DFT results

With DFT-HSE06, we obtain for the titanium–zirconium complex (Ti_Hf–Zr_Hf) in m-hafnia (charge -1, spin 1/2, about C1 symmetry, nucleus: Hf with 7 O at 2.04 to 2.29 Å, 3.22 Å from the atom with the most spin) (remark: hardly checked against measurements for such a metal; the isotropic part lacks core polarization) a ¹⁷⁷Hf isotropic hyperfine parameter a_iso of 3.76 MHz and a dipolar ¹⁷⁷Hf hyperfine coupling constant T (A∥ = a_iso + 2T) of 0.18 MHz.
With DD-PBE0 on HSE06 geometries, we obtain for the arsenic–chlorine complex (As_Si–Cl_C) in 4H-silicon carbide (4H polytype, charge -1, spin 1/2, on the hexagonal site of C and the hexagonal site of Si, about C1 symmetry, nucleus: Si with 4 C at 1.88 to 1.89 Å, 2.67 Å from the atom with the most spin) (remark: the isotropic part lacks core polarization) a Si-29 contact hyperfine constant of -27.4 MHz and a ²⁹Si dipolar hyperfine coupling T (A∥ = a_iso + 2T) of -1.41 MHz.
Calculations on a Hf atom (bonded to 6 O at 1.94 to 2.33 Å; 3.2 Å from the defect's centre; 3.4 Å into the amorphous HfO2 from the SiO2/HfO2 interface nearest the channel's lower face) at an O vacancy (charge +1; spin moment 1 μB; 4.8 Å into the amorphous HfO2 from the SiO2/HfO2 interface nearest the channel's upper face) in a stack of HfO2/SiO2 on Si(110) with DFT-HSE06 (remark: one small model of the interface) yield an IAO-derived net atomic charge q(Hf) in the ground state of 1.56 e.
Calculations on the loss of one H atom from adsorbed Mo(CH₂CHCH₂)₄ to the Mo(110) surface, leaving Mo(CH₂CHCH₂)₃(CH₂CHCH)* and H*, at a hydrogen precoverage of 11.4 atoms per nm² (cell cross-section 1.75 nm^2) with harmonic transition-state theory on RPBE//rev-vdW-DF2 (remark: may be too fast, as any rise to the separated fragments isn't counted; the reactant is unbound in this method, so this means little) yield a log₁₀ of the forward rate constant k_f (s⁻¹) at 200 °C of 8.2, a log₁₀ of the forward rate constant k_f (s⁻¹) at 300 °C of 8.9 and a log₁₀ of the forward rate constant k_f (s⁻¹) at 400 °C of 9.4.
Calculations on a random distribution of S on the Al sublattice of CuAl₂ (copper dialuminide) in I4/mcm, tetragonal (c = 6.2/100 per lattice site, or 9% relative to Al sites only) with DFT-PBEsol (remark: many defects may have changed form on relaxing) yield a smallest nearest-neighbour separation between sulfur atoms of 3.22 Å, a smallest separation between any sulfur atom and its nearest copper neighbour of 2.30 Å, a smallest separation between any sulfur atom and its nearest aluminum neighbour of 2.32 Å, a smallest nearest-neighbour separation between copper atoms of 2.38 Å, a smallest separation between any copper atom and its nearest aluminum neighbour of 2.41 Å and a smallest nearest-neighbour separation between aluminum atoms of 2.61 Å.
Calculations on the band of the skeletal bend at CH bonded to two C and Ir (mixed with the C-C stretch of CH3 bonded to C; the lower in wavenumber of 2 such; one mode per cell) at the reacting site after the step Pt(MeCp)Me3 → Pt(MeCp)Me2* + Me* on Ir(111) with no preadsorbed species (supercell cross-section 1.0 nm²) with DFT-PBEsol (remark: such values missed their lab check in r2SCAN+rVV10; other bonds also changed, which the equation doesn't show; the product may have lower forms) yield a harmonic vibrational wavenumber ν̃ of 610 cm-1.
With DFT-r2SCAN, we obtain for heavily carbon-doped InAlP₂ (P-4m2) with 12.5% aluminum-site substitution (1.4×10²¹ cm⁻³) (ordered alloy, periodic neutral dopants, undoped r2SCAN lattice parameters, site sym. m, w/o SOC) (remark: not checked against measurements; another form is close in energy, and other methods may prefer it; the valence band edge is ill-defined) a theoretical average energy of the next-to-lowest majority-spin dopant-induced band in the gap, from the valence band edge of 1.76 eV, a theoretical bottom of the second-lowest majority-spin impurity band in the gap above the valence band edge of 1.36 eV, a theoretical maximum energy of the second-lowest majority-spin in-gap impurity band above the VBM of 1.98 eV, a filling of the second-lowest spin-majority impurity band within the gap of 0.0 %, a C weight of the second-lowest majority-spin in-gap impurity band of 13 % and a fraction of the second-lowest majority-spin in-gap impurity band localized on the neighbors of C of 29 %.
Calculations on diffusion of the pair of substitutional S and a vacancy on Si sites along the coincidence interface of tetragonal MoSi2(110) with Ti-terminated TiN(111) (domain-matched at 4:9 surface unit cells, 0.1° twist, TiN carrying strains of 0.9% and 0.6%) with RPBE (remark: the same calculation in r2SCAN missed its lab check; an idealized interface) yield a migration barrier along [1̄11] of 2.86 eV, a migration activation energy in-plane, at right angles to [1̄11] of 2.86 eV, an excess migration barrier over bulk for the easiest direction of 1.81 eV and a migration barrier in the easiest direction minus the bulk's, plus the segregation energy of 0.03 eV.